DFT results

formula	symmetry	functional	result
Ni2Te3O8	C2/c	r2SCAN+rVV10	density 5.83 g/cm³; energy relative to the most stable decomposition products -29 meV atom⁻¹; cohesive energy Ec 4.27 eV/atom
MnAl3O6	P1	r2SCAN+U	density 4.31 g/cm³; energy relative to the most stable decomposition products 42 meV atom⁻¹